Simulation summary

DFT-PBEsol run on tetragonal MnFe2MgN (P4/mmm, no. 123) finished: K_0 = 198 GPa
DFT-PBEsol run on tetragonal La2CoNiC (P4/mmm, no. 123) finished: K_0 = 101 GPa
PET-OMat-S (machine-learned potential) run on cubic Zr4Co5Ag3Sn4 (P-43m, no. 215) finished: K_0 = 130 GPa
EAM (force field) run on FeNi9Pd2 (P4/mmm) finished: K_0 = 158 GPa
PET-OMat-S (machine-learned potential) run on monoclinic NiSn2P3 (Cm, no. 8) finished: K_0 = 67 GPa
r²SCAN+rVV10 run on monoclinic SnPtS4 (C2/m, no. 12) finished: K_0 = 46 GPa
Stillinger-Weber (force field) run on rhombohedral CdZn6S7 (R3m, no. 160) finished: K_0 = 77 GPa
DFT-r2SCAN run on L12 TiPd3 finished: K_0 = 199 GPa
DFT-PBEsol run on AuCo2InSn4 (P-3m1) finished: K_0 = 99 GPa
MACE-MPA-0 (machine-learned potential) run on MnFe2Co3 (C2/m) finished: K_0 = 160 GPa
DFT-PBEsol run on tetragonal TaIr3 (I4/mmm, no. 139) finished: K_0 = 352 GPa
PET-OMAD-S (machine-learned potential) run on WCd6 (Fm-3m) finished: K_0 = 86 GPa
MACE-MPA-0 (machine-learned potential) run on tetragonal Hg3S2Se (P-4m2, no. 115) finished: K_0 = 45 GPa
DFT-r2SCAN run on tetragonal TiNi6Pb (P4/mmm, no. 123), cell parameters taken from TiNi6Ge finished: K_0 = 290 GPa
HSE06+D3 run on Al2TeSe (P3m1) finished: K_0 = 21 GPa
PET-OMat-S (machine-learned potential) run on tetragonal Ru4LiGaGe2 (P4/mmm, no. 123) finished: K_0 = 187 GPa